Simulation summary

Within HISS, missing oxygen atom in an amorphous InGaZnO4 network quenched at 270 K/ps (remark: a learned potential made the glass; not checked against measurements) is found to have a spread (σ) between samples of the ε(+2/0) level, each charge at its own most stable site of 0.22 eV.
Within DD-PBE0, interstitial H in a non-crystalline In-Al-Zn mixed oxide (In:Al:Zn = 3:1:2 by moles of metal) (remark: a learned potential made the glass; not checked against measurements; some of its traps are shallow in r2SCAN, and may ionise in a larger cell) is found to have a spread (σ) between samples of the ε(+1/-1) level, each charge at its own most stable site of 0.09 eV.
interstitial H in a non-crystalline In-W-Zn mixed oxide (In:W:Zn = 3:1:2 by moles of metal) was studied in HSE06 (relaxed in HSE06) (remark: a learned potential made the glass; not checked against measurements; the RPA puts such levels lower in energy; single trapped electrons weren't searched, and may be lower in hybrids), where its inter-sample SD of the (+1/-1) defect transition level from each charge state's minimum-energy site (non-hydride configurations excluded at q = -1) equals 0.15 eV and its spread (σ) between samples of the ε(+1/-1) level, each charge at its own most stable site equals 0.23 eV.
H_i in a-In-Mg-O (In:Mg = 5:1) was studied in r2SCAN (remark: a learned potential made the glass; not checked against measurements; the RPA puts such levels lower in energy; some of its traps are shallow in r2SCAN, and may ionise in a larger cell), where its spread (σ) between samples of the ε(+1/-1) level, each charge at its own most stable site equals 0.11 eV.